First-principles data

With r²SCAN, we obtain for ThHfSnO6 (Pna21) a calculated least direct gap of 4.35 eV.
Calculations on γ-In2Se3 with r2SCAN+rVV10 yield a calculated least direct gap of 1.49 eV. Experimentally, it has a band gap of 2.0 eV (γ, approximate).
With HSE06, we obtain for BaAl2Si2O8 (P21/c) a calculated least direct gap of 6.71 eV and a calculated band gap with spin-orbit coupling of 6.70 eV.
With HSE06, we obtain for pyrochlore Sm2Zr2O7 (remark: 4f levels left out) a calculated least direct gap of 4.88 eV.
With HSE06, we obtain for HgSbO3 (P41212) a calculated least direct gap of 2.62 eV.
Calculations on CsAg3Hg2SnAs4Te2Se10 (C2) with HSE06 yield a calculated least direct gap of 1.56 eV and a calculated band gap with spin-orbit coupling of 1.45 eV.
Calculations on Ra2ZrTiO6 (Fm-3m) with HSE06 yield a calculated least direct gap of 3.88 eV, a density of 8.13 g/cm³ and an energy above competing phases of 16 meV/atom.
With HSE06, we obtain for HgTe6 (C2/c) a calculated least direct gap of 0.65 eV.
Calculations on BaZn2Ga2N4 (P42/m) with HSE06 yield a calculated least direct gap of 2.12 eV.
With r2SCAN+U, we obtain for Bi3Ni2TaO9 (P21/c) a calculated least direct gap of 3.11 eV.
With r²SCAN, we obtain for LiIn3AlGeSb3 (P1) a calculated least direct gap of 0.44 eV.
With HSE06, we obtain for karrooite (MgTi2O5) (Cmcm) a calculated least direct gap of 4.53 eV. Experimentally, it has a band gap of 3.4 eV (pseudobrookite).